DFT results

1. InGaZnO4 (R3m) with W on 11.1% of the Zn sites (1.4×10²¹ cm⁻³), crystal with Ga and Zn in separate layers, periodic array of neutral dopants, at the undoped r2SCAN lattice, site symmetry m: DFT (r2SCAN) (remark: not checked against measurements; the cell's shape limits the site symmetry) ⟨d$_{NN}$⟩ around W 1.999 angstrom, min. NN distance of W 1.931 angstrom, maximum nearest-neighbour distance of W 2.183 angstrom, W off-centering distance 0.13 angstrom, mean NN distance d$_{NN}$ of the replaced atom (undoped host) 1.987 angstrom